According to GGA-PBE, the (110) surface of LiCaMg2 [P4/mmm] (7.7 Å film) (remark: doubtful) has a mean density of states in a window of roughly ±0.2 eV centred on E_F of 0.884 states/eV per atom.